Calculated properties

Compound  Symmetry  Case  Theory  Lowest optical phonon at the zone centre (negative if imaginary) [cm⁻¹]
osmium diantimonide  Pnnm, orthorhombic  ε = +2% along [100], all other strain components zero  GGA-PBEsol  91.25
BeHg2Cd2Te5  R3m, rhombohedral  -  PET-OMAD-S (machine-learned potential)  16.02